DFT results

lithium neptunium molybdenum oxide (Li2NpMo2O10) (space group P-1, No. 2) by r²SCAN shifted to the HSE06 gap → direct optical absorption onset E_onset at 1 μm⁻¹ 5.13 eV, calculated blueshift of the absorption onset from the bandgap 1.27 eV, direct optical absorption onset E_onset at 10 μm⁻¹ 5.31 eV, direct contribution to the absorption coefficient at 589 nm 0.00 per μm, maximum theoretical PV efficiency for a 0.5-micrometer-thick absorber (direct absorption only) 0.0 %
sodium mercury antimonide (Na4HgSb2) (space group R-3m, No. 166) by r²SCAN+rVV10 → ΔE_hull 24 meV per atom, atomization energy per atom 2.00 eV per atom, density 3.85 g/cm³, spin-orbit-corrected formation energy per atom -0.454 eV per atom
Bi2MnTiO6 (space group R3) by r²SCAN+U → abs(C_Q) for Ti 17.1 MHz, highest zero-field quadrupole resonance frequency of the Ti nuclei 3.66 MHz
NS4Y5 (space group I4/mmm, No. 139) by r2SCAN → CIE 1976 lightness 83, CIE 1976 a* coordinate -8, CIE b* 57, C* (CIELAB color) 58
BaRh2In (space group R-3m) by r2SCAN → stiffness matrix element C11 166 GPa, stiffness matrix element C12 84.3 GPa, stiffness matrix element C13 19.6 GPa, stiffness matrix element C33 87.2 GPa, stiffness matrix element C44 11.9 GPa, stiffness matrix element C14 -3.7 GPa
Mg2AuAl intermetallic (space group P63/mmc, No. 194) by r2SCAN → 400–700 nm absorption cross section per volume of a sphere in water in the small-particle limit 9.9 μm²/μm³, 700–1350 nm absorption cross section per volume of a sphere in water in the small-particle limit 4.5 μm²/μm³
Ca2Pt3AgAl4 (space group P-4m2) by r2SCAN → average Bader volume per Ca atom 13.8 Å^3, average Bader volume per Pt atom 35.5 Å^3, average Bader volume per Ag atom 24.0 Å^3, average Bader volume per Al atom 8.2 Å^3
barium zinc molybdenum oxide (Ba3ZnMo2O9) (space group C2, No. 5) by r²SCAN+U → stiffness matrix element C44 58.7 GPa, stiffness matrix element C55 53.8 GPa, stiffness matrix element C66 71.5 GPa, stiffness matrix element C15 18.5 GPa, stiffness matrix element C25 -20.0 GPa, stiffness matrix element C35 -0.5 GPa